Computed values

c-BN, V_B–O_N, charge 0, spin 1, about C3v symmetry, nucleus: B with 4 N at 1.51 to 1.58 Å, 1.51 Å from the atom with the most spin, mean of 3 alike by r2SCAN on HSE06 geometries (remark: in a test radical the isotropic part was over 25% off the all-electron value) => isotropic ¹¹B hyperfine coupling a -9.63 MHz, axial ¹¹B hyperfine coupling b (A∥ = a + 2b) 1.08 MHz
Ta2Si in I4/mcm, free-standing 1.17 nm thick (101) film, 18 atomic layers, both faces Ta-terminated and cut 0.34 Å above the next Si layer by RPBE on rescaled r2SCAN geometries (remark: not checked against measurements) => excess energy over the bulk crystal (0 K) 0.419 eV/atom, excess energy per nominal surface area (0 K) 2.41 J/m²
an extra W atom in amorphous SiO2, charge +3, Fermi level at mid-gap, mean over cells' lowest sites by HSE06 on r2SCAN geometries (remark: not checked against measurements; a learned potential made the glass) => solution energy (against a free W atom) 0.75 eV
non-crystalline Ga-Zn oxide of metal composition Ga:Zn = 5:1, Zn atom (bonded to 4 O at 1.89 to 2.01 Å) (the lower in coupling of 2 such), quenched, defect-free, sample ID 5 by HSE06 on r2SCAN geometries (remark: such values missed their lab check; a learned potential made the glass) => quadrupole coupling C_Q of ⁶⁷Zn -26.3 MHz
ordered Hf₀.₅Zr₀.₅O₂ in Pc, point defect Pt_Hf, polar orthorhombic phase, Hf and Zr in alternate (001) planes, charge -3, spin 1/2, about C1 symmetry, nucleus: Zr with 7 O at 2.07 to 2.32 Å, 3.9 Å from the atom with the most spin by r2SCAN on HSE06 geometries (remark: this charge is never the stable one) => net spin on the atom (in its Voronoi cell) 0.010 electrons
OH-saturated 4H-SiC(0001), each outermost Si carrying one OH, ordered monolayer of the aminosilane C10H12F5NSi (O-H* + R-SiMe2(NMe2) → O-SiMe2R* + HNMe2, R = pentafluorophenyl) by BEEF-vdW on rev-vdW-DF2 geometries (remark: this kind of calculation missed its lab check; on the hexagonally stacked one of this polytype's two terraces) => packing density with the lowest energy per molecule (out of 2.04, 2.44 and 3.05) 2.04 molecules/nm²
interstitial H in amorphous In-Sn-Zn oxide (In:Sn:Zn = 3:1:2), mean over samples by HSE (remark: a learned potential made the glass; the activation energy is too high, to judge by measurements on In-Ga-Zn oxides) => long-range migration barrier from the deepest site (charge +1) 1.18 eV
hydroxylated monoclinic HfO₂(001) (bridging OH density 7.6 nm⁻²), band of the Hf-O stretch of O bonded to Hf and Mo (mixed with the antisymmetric Hf-O stretch of OH bonded to two Hf; one mode per cell) at the reacting site after the step O-H* + MoO2Cl2 → O-MoO2Cl* + HCl, supercell cross-section 1.1 nm² by GGA-PBEsol (remark: not checked against measurements; the product may have lower forms; less sure, as it couples to atoms that were held; rough, from few k-points) => infrared intensity (per cell, summed over both in-plane directions) 9.2 km/mol